Calculated properties

Calculations on Sr<sub>4</sub>Pt<sub>4</sub>InGaSn<sub>6</sub> (space group P1) with PET-MAD-S 1.6 (machine-learned potential) yield a mean atomic volume of 24.8 Å^3/atom.